KSn2Se2S2 (P1); HSE; alloy formation enthalpy from the Cm parent compounds KSn2Se4 and KSn2S4: 3.59 meV per atom